DFT results

B₂NP(112̄0) slab [R3m, #160], 4.4 Å film; MACE-MPA-0 (machine-learned potential); surface energy γ 0.90 J m⁻²
hcp Co(0001) slab, 6.0 Å film; WC (remark: doubtful: it includes the strain energy of another functional's geometry); surface energy γ 2.54 J m⁻² [experiment: Co (β (HCP), P63/mmc): mean surface energy 2.1 J/m²]